First-principles data

At the SCAN level, CoAg [P-6m2] shows a magnetic moment per atom of 0.9 Bohr magnetons per atom.
According to PBEsol, Co2NiAl [I4/mmm] has a magnetic moment per atom of 0.7 Bohr magnetons per atom.
According to r2SCAN, TaRuO4 [P21/c] has a magnetic moment per atom of 0.2 Bohr magnetons per atom.
At the PBEsol level, a two-dimensional (2D) nanosheet of FeTe shows a magnetic moment per atom of 1.0 Bohr magnetons per atom.
At the PBE level, Fe3Ni2Co3Ga2 [P4mm] shows a magnetic moment per atom of 1.3 Bohr magnetons per atom.
According to PBE, Hg2Re2O7 [Fd-3m] has a magnetic moment per atom of 0.1 Bohr magnetons per atom.
At the WC level, 3R-LiTiS2 [R-3m] (remark: doubtful) shows a magnetic moment per atom of 0.0 Bohr magnetons per atom.
At the PBEsol level, CrN [P63/mmc] (on the lattice of WN) shows a magnetic moment per atom of 0.2 Bohr magnetons per atom.
At the PBE level, γ′-Ni3Al [Pm-3m] shows a magnetic moment per atom of 0.2 Bohr magnetons per atom. In the lab, it shows a saturation moment per atom of 0.0563 μB (magnetization measurement).
At the PBE+U level, Ir3CrO6 [Cmmm] shows a magnetic moment per atom of 0.0 Bohr magnetons per atom.
According to PBEsol, NiCu2Ag [P4/mmm] (on the lattice of NiCu2Zn) has a magnetic moment per atom of 0.0 Bohr magnetons per atom.
At the LDA level, MnGa [P213] shows a magnetic moment per atom of 1.4 Bohr magnetons per atom.